potassium sodium gallium arsenide (K<sub>2</sub>NaGaAs<sub>2</sub>) (space group #15), Pb<sub>Ga</sub> defect, 1 in 4 by DFT (PBEsol) -> substitution energy 1.2 eV
TaMoSe4 (space group P-6m2), Cl substituting for Se (next to 3 Ta), 1 in 16 by optB86b-vdW (remark: doubtful: it includes the strain energy of another functional's geometry) -> substitution energy -1.1 eV
cesium manganese phosphide (CsMn<sub>2</sub>P<sub>2</sub>) (space group #139), Te<sub>P</sub> defect, 1 in 10 by SevenNet-l3i5 (machine-learned potential) -> substitution energy 0.7 eV
Sc3InGa2N6 (space group Cm), Pb substituting for In, 1 in 4 by DFT (PBEsol) -> substitution energy 2.7 eV
magnesium zinc oxide (Mg<sub>2</sub>Zn<sub>3</sub>O<sub>5</sub>) (space group #160), N<sub>O</sub> defect (site 4 of 5), 1 in 15 by SevenNet-0 (machine-learned potential) -> substitution energy 4.6 eV
titanium tantalum silicide (Ti<sub>3</sub>Ta<sub>2</sub>Si<sub>3</sub>) (space group #40), Sb<sub>Si</sub> defect (site 3 of 3), 1 in 12 by SevenNet-0 (machine-learned potential) -> substitution energy 1.3 eV
SSn<sub>2</sub>Te (space group #166), Cu<sub>Sn</sub> defect, 1 in 14 by PET-OMAD-S (machine-learned potential) -> substitution energy 0.8 eV
tantalum niobium nitride (Ta<sub>2</sub>NbN<sub>3</sub>) (space group #174), W<sub>Ta</sub> defect (3-fold site), 1 in 12 by LAK (remark: doubtful: it includes the strain energy of another functional's geometry) -> substitution energy 1.9 eV
HfZrO<sub>4</sub> (HZO) (space group #115), Cu<sub>Zr</sub> defect, 1 in 4 by DFT (PBE) -> substitution energy 11.7 eV
Cs<sub>2</sub>PdBr<sub>4</sub> (cesium tetrabromopalladate(II)) (space group #123), Se<sub>Br</sub> defect, 1 in 16 by DFT (PBEsol) -> substitution energy 2.1 eV
Zn<sub>3</sub>P<sub>2</sub> (zinc phosphide) (space group #206), Sn<sub>P</sub> defect (site 1 of 2), 1 in 16 by rSCAN (remark: doubtful: it includes the strain energy of another functional's geometry) -> substitution energy 2.0 eV
Pt2STe2Se (space group P3m1, #156), P-for-S substitution (P_S), substitution level 1/4 by DFT-LDA (remark: doubtful: it includes the strain energy of another functional's geometry) -> substitution energy 0.3 eV
orthorhombic lead fluoride, In<sub>Pb</sub> defect, 1 in 8 by MACE-MPA-0 (machine-learned potential) -> substitution energy 1.1 eV
GeSi3 (space group Pmm2), P substituting for Si (site 2 of 3), under +1% of biaxial strain in the (100) plane ({110} on the underlying cubic axes), 1 in 24 by PET-OMAD-S (machine-learned potential) -> substitution energy 0.2 eV
Ta<sub>2</sub>Si (ditantalum silicide) (space group #72), As<sub>Si</sub> defect, under -1% of biaxial strain in the (100) plane, 1 in 8 by DFT-LDA -> substitution energy 0.9 eV
S<sub>2</sub>Se<sub>2</sub>TaW (space group #156), Sb<sub>Se</sub> defect (next to 3 W), 1 in 8 by PET-OMat-S (machine-learned potential) (remark: doubtful: it includes the strain energy of another functional's geometry) -> substitution energy 1.6 eV